DFT results

crystal; space group; functional; longitudinal sound velocity vl (polycrystalline) [km/s]; shear sound speed (polycrystalline) [km/s]; Debye temperature derived from elastic moduli [K]
Ba₄Pt; Pm3̄m, #221; SevenNet-0 (machine-learned potential); 2.272; 0.959; 86.13
Sr₂AgAs; Fm3̄m, #225; PET-MAD-S 1.6 (machine-learned potential); 3.574; 2.044; 222.1
RbBaSb; F4̄3m, #216; PET-OMAD-S (machine-learned potential); 2.654; 1.226; 113.6
MgSiAsP; I212121; r²SCAN; 6.337; 3.442; 407.9